| Formula | Case | Functional | Remark | Result |
|---|---|---|---|---|
| amorphous oxide of In and Zn in the atomic ratio 2:1 | Zn atom (bonded to 4 O; 3.86 Å from the defect) at an O vacancy (charge 0; the missing O was bonded to 4 In; nearest metals In at 1.4 Å, In at 2.0 Å, In at 2.4 Å, In at 2.8 Å and Zn at 3.7 Å) | LAK on r2SCAN geometries | such values missed their lab check; a learned potential made the glass | ⁶⁷Zn quadrupole coupling constant (C_Q) 18.5 MHz |
| amorphous mixed oxide of indium, gallium and zinc in the atomic proportions 3:2:1 | Zn atom (bonded to 4 O at 1.95 to 2.13 Å), pristine, quenched model 8 | HSE06 on r2SCAN geometries | such values missed their lab check; a learned potential made the glass | ⁶⁷Zn quadrupole coupling constant (C_Q) 27.6 MHz |
| amorphous mixed oxide of indium, gallium and zinc in the atomic proportions 1:2:1 | Zn atom (bonded to 4 O at 1.93 to 2.03 Å), pristine, quenched model 7 | r²SCAN | such values missed their lab check; a learned potential made the glass | ⁶⁷Zn quadrupole coupling constant (C_Q) 17.1 MHz; quadrupolar asymmetry parameter ηQ 0.80 |
| amorphous oxide of In and Zn in the atomic ratio 1:3 | Zn atom (bonded to 5 O; 2.63 Å from the defect) at interstitial H (charge -1; as a hydroxyl; nearest metals Zn at 2.5 Å, In at 2.5 Å, Zn at 2.6 Å, In at 2.7 Å and Zn at 2.7 Å) | LAK on r2SCAN geometries | such values missed their lab check; a learned potential made the glass; it may ionize in a larger cell; metals trap two of the electrons, and in HSE06 such forms are almost never as stable as charge +1 | ⁶⁷Zn quadrupole coupling constant (C_Q) 25.1 MHz |